Simulation summary

Ni substituting for Si at the asymmetric 104° grain boundary (2 -3 5)/(-1 0 -1) in MnP-type NiSi, lowest arrangement found, 6.33 antisite atoms per nm² / r2SCAN + Landauer transport (remark: this method missed its lab check on pure metals' clean boundaries; includes any change in the boundary's own structure; may depend on the cell's size; may not be converged) / change in specific resistance relative to the clean grain boundary 0.78 fΩ m²
Os (space group P63/mmc), free-standing 1.51 nm thick (0001) film, 7 atomic layers / PBEsol on rescaled r2SCAN geometries / density of states at the Fermi level 0.874 states/(eV atom)
amorphous Ga-Zn-O with Ga:Zn = 1:1, Zn atom (bonded to 5 O; 2.99 Å from the defect) at an O vacancy (charge +2; the missing O was bonded to 2 Ga and 2 Zn; nearest metals Ga at 2.5 Å, Zn at 2.6 Å, Zn at 3.0 Å, Ga at 3.1 Å and Zn at 3.1 Å) / HSE06 on r2SCAN geometries (remark: such values missed their lab check; a learned potential made the glass) / C_Q(⁶⁷Zn) -15.3 MHz
the gas-phase ion-pair formation e⁻ + NiCl2(py) → NiCl(py)⁺ + Cl⁻ + e⁻, py: pyridine / ωB97M-V//ωB97X-D3(BJ) (remark: not checked against measurements) / minimum energy thermochemically required for the reaction at 0 K 7.12 eV
gas-phase reaction Ge(EtCp)2 → Ge(EtCp) + EtCp / r2SCAN-D4//PBE0-D3(BJ) (remark: not checked against measurements) / ΔH_diss(298 K) of the bond 246.9 kJ mol⁻¹
methylated amorphous SiO2 (a model of SiOCH), with 2.8 Si-CH3 and 1.4 OH per nm², carrying the product of O-H* + WF6 → O-WF5* + HF, H2 adsorbed, 1.45 nm² cell, gas at 10 Pa / transition-state theory on optB88-vdW//r2SCAN+rVV10 (remark: not checked against measurements; one patch of a glass that a learned potential made; the slab may have a lower form) / log10 θeq of the intact molecule at 250 °C, neglecting reactions -6.7
the gas-phase dissociative ionization e⁻ + AlMe(vinyl) → AlMe + C2H3⁺ + 2 e⁻ / ωB97M-V//ωB97X-D3(BJ) (remark: not checked against measurements) / minimum energy thermochemically required for the reaction at 0 K 10.57 eV
am-In2O3, O atom (neighbours In at 2.08 Å (which has 5 O), In at 2.15 Å (6 O), In at 2.15 Å (6 O); 3.3 Å from the defect) at an O vacancy holding one H (charge +1; as H on metal; the missing O was bonded to 3 In; nearest metals In at 2.3 Å, In at 2.7 Å, In at 2.8 Å, In at 2.8 Å and In at 3.6 Å) / r2SCAN ΔSCF (remark: not checked against measurements; a learned potential made the glass; without the cell's charged background, about 0.2 eV higher per unit of positive charge) / O 1s XPS binding energy shift vs. the mean over O atoms in the defect-free film -0.40 eV
180°-twisted (antiparallel) SnSe2 bilayer whose stacking slides from AbC AcB to AbC BaC, stacking notation starts at the bottom, capitals mark anions / DFT (LDA) (remark: not checked against measurements) / C11 (2D, monolayer) 67.7 N/m / C12 (2D, monolayer) 17.0 N/m
*AlHBr2 → *AlHBr + *Br on Al3Ta(110) (Al-terminated) / r2SCAN+rVV10//rev-vdW-DF2 (remark: this method puts whole depositions too far uphill) / ΔEr (each adsorbed species calculated separately) 0.62 eV
gaseous HfPh4 / PBE0-D3(BJ) / molecular dipole 0.00 D / HOMO eigenvalue -7.15 eV / calculated HOMO-LUMO energy gap 5.64 eV / zero point energy 942.9 kJ mol⁻¹ / standard molar entropy at 298 K 691 J/(mol K) / harmonic wavenumber of the most intense infrared absorption 1105 cm⁻¹
periodic stack of TiO2 and GeO2 (100) layers sharing one rutile lattice, 1 and 1 cation planes in turn, stress-free, space group Cmmm, the ideal rutile cell's axes / r2SCAN+rVV10 (remark: this method missed its lab check; undoped rutile TiO2 comes out much too soft) / soft-mode frequency (E ∥ a) 247 cm⁻¹ / soft-mode frequency along the b axis 247 cm⁻¹ / soft-mode wavenumber along c 125 cm⁻¹ / relative contribution of the soft mode to the lattice dielectric constant along a 0.55 / Δε_soft/ε_ion along b 0.55 / relative weight of the soft mode in the phonon part of the permittivity (E ∥ c) 0.75
gaseous InMe3(OH2) / PBE0-D3(BJ) / d_min(In-C), central atom to ligand 2.164 Å / longest In-C bond length, centre to ligand 2.176 Å / In-L bond length (L bound through O) 2.491 Å / q_IAO of the central In 0.97 e / QTAIM charge on the central In 1.29 e
amorphous Ga2O3, O atom (neighbours Ga at 1.87 Å (which has 4 O), Ga at 1.88 Å (4 O), Ga at 1.92 Å (4 O); 3.11 Å from the defect) at an O vacancy holding one H (charge +1; as H on metal; the missing O was bonded to 3 Ga; nearest metals Ga at 1.9 Å, Ga at 2.2 Å, Ga at 2.3 Å, Ga at 3.3 Å and Ga at 3.7 Å) / LAK ΔSCF on r2SCAN geometries (remark: not checked against measurements; a learned potential made the glass; without the cell's charged background, about 0.2 eV higher per unit of positive charge) / O 1s XPS binding energy shift vs. the mean over O atoms in the defect-free film 0.78 eV
PhSH adsorbed on amorphous Si2N2O with 1.7 NH2, 3.4 OH and 3.4 NH per nm², coverage 0.85 per nm², intact / r2SCAN+rVV10 (remark: one small patch, and a learned potential made the glass; the surface is metastable, as it has a lower form) / shortest S-H···O hydrogen bond length, from adsorbate H to acceptor O 2.26 Å
gaseous BMe2I, name: iododimethylborane / r2SCAN-D4//ωB97X-D3(BJ) (remark: this method's mean absolute error is over its lab check's limit) / ionization energy without geometry relaxation 9.17 eV